Simulation summary

formula & symmetry & system & functional & result \\
\hline
HgZn3S2Se2 & Pmm2 & - & r2SCAN & lattice constant a 3.966 Å; lattice constant b 3.991 Å; lattice constant c 11.44 Å \\
AlGa$_{4}$P$_{5}$ & R3m & (11-20) slab, film thickness 7.7 Å & PBEsol & electron affinity 4.30 eV \\